First-principles data

When lanthanum-doped HfO2 in the polar Pca2_1 phase, La on 6.25% of cation sites with compensating V_O on 1.56% of O sites (biaxially strained (+3%) (001) film, single Hf30La2O63 SQS, coherent polarization reversal, O-crossing path through Pbcm (cation planes traversed)) is calculated with HSE06 on r²SCAN+rVV10 geometries, the computed band gap E_g (at the transition state) is 4.62 eV.
We ran HSE06 on r²SCAN+rVV10 geometries on polar orthorhombic (Pca21) ZrO2 with Ce on 12.5% of the cation sites (clamped to the polar phase's (001) plane at -2% biaxial strain, in its own lowest orientation, one quasi-random Zr28Ce4O64 cell) (remark: not checked against measurements) and found that its computed band gap E_g (counting any defect levels) is 3.91 eV.
We ran HSE06 on r²SCAN+rVV10 geometries on layered hexagonal (held flat) ZnO with Cd on 8.33% of the cation sites (clamped to the wurtzite phase's (0001) plane at -1% biaxial strain, one quasi-random Zn44Cd4O48 cell) (remark: this method missed its lab check) and found that its computed band gap E_g (counting any defect levels) is 2.71 eV.
When gallium-doped Hf0.5Zr0.5O2 in the polar Pca2_1 phase, Ga on 12.5% of cation sites with compensating V_O on 3.12% of O sites (lattice-matched to the polar phase's (111) plane under -2% biaxial strain, own minimum-energy orientation, cation disorder from a single Hf14Zr14Ga4O62 SQS) is calculated with HSE06 on r²SCAN+rVV10 geometries (remark: not checked against measurements; the best-oriented polar phase is strongly distorted), the computed band gap E_g (counting any defect levels) is 5.49 eV.
We ran r²SCAN+rVV10 on layered hexagonal (held flat) AlN with Hf on 6.25% of the cation sites and compensating vacancies on 2.08% of the cation sites (clamped to the wurtzite phase's (0001) plane at -2% biaxial strain, one quasi-random Al44Hf3N48 cell) (remark: the same calculation in HSE06 missed its lab check) and found that its computed band gap E_g (counting any defect levels) is 3.22 eV.
We ran HSE06 on r²SCAN+rVV10 geometries on yttrium-doped HfO2 in the polar Pca2_1 phase, Y on 12.5% of cation sites with compensating V_O on 3.12% of O sites ((001) film with ε_xx = ε_yy = +2% in the film plane, one Hf28Y4O62 SQS supercell, homogeneous reversal, former spacer layers carrying the polarization afterwards and former polar layers acting as spacers) and found that its computed band gap E_g (at the transition state) is 5.53 eV.
We ran PBEsol on antipolar orthorhombic (Pbca) HfO2 with Sc on 6.25% of the cation sites and compensating vacancies on 1.56% of the O sites (clamped to the polar phase's (001) plane at +2% biaxial strain, in its own lowest orientation, one quasi-random Hf30Sc2O63 cell) (remark: not checked against measurements) and found that its computed band gap E_g (counting any defect levels) is 3.65 eV.
We ran PBEsol on wurtzite ZnO with Ca on 25% of the cation sites ((0001) film at +3% biaxial strain, one quasi-random Zn36Ca12O48 cell) (remark: the same calculation in HSE06 missed its lab check) and found that its computed band gap E_g (counting any defect levels) is 1.38 eV.
We ran LDA on orthorhombic antipolar Hf0.75Zr0.25O2 (space group No. 61, Pbca) containing gallium on 12.5% of its cation sites and charge-balancing oxygen vacancies on 3.12% of its O sites (no applied stress, one SQS realization with cell contents Hf21Zr7Ga4O62) (remark: not checked against measurements) and found that its computed band gap E_g (counting any defect levels) is 3.81 eV.
When (La, Mo) co-doped monoclinic Hf0.5Zr0.5O2 (P21/c) with 12.5% La and 6.25% Mo on the cation sites (no applied stress, one SQS realization with cell contents Hf13Zr13La4Mo2O64) is calculated with r2SCAN (remark: not checked against measurements; the monoclinic phase is strongly distorted), the computed band gap E_g (counting any defect levels) is 2.32 eV.
We ran r2SCAN on monoclinic P21/c Hf0.5Zr0.5O2 with 6.25% cation-site Tb doping and 1.56% of O sites vacant for charge compensation (no applied stress, one SQS realization with cell contents Hf15Zr15Tb2O63) (remark: not checked against measurements; 4f levels left out) and found that its computed band gap E_g (counting any defect levels) is 4.23 eV.
We ran HSE06 on r²SCAN+rVV10 geometries on NaCl-type GaN with magnesium substituting for 18.8% of the cations and charge-balancing vacancies at 6.25% of the nitrogen positions (no applied stress, one SQS realization with cell contents Ga39Mg9N45) (remark: this method missed its lab check) and found that its computed band gap E_g (counting any defect levels) is 2.13 eV.